First-principles data

DFT-r2SCAN predicts that SrMnN2 [I-42d] has a calculated band-gap energy of 0.00 eV. DFT-HSE06 predicts that KIOF4 [P21/m] has a calculated band-gap energy of 6.70 eV. r2SCAN+rVV10 predicts that Ag17Te2 [P-1] has a modulus of elasticity in shear of 24 GPa and an elastic modulus (E) of 65 GPa. PBE force theorem gives gamma′-Fe₃PdN (transition: Curie) a force-theorem Weiss temperature of 1308 K, a spin-wave bandwidth (magnetic force theorem) of 351 meV and a magnon stiffness calculated with the force theorem of 175 meV Å².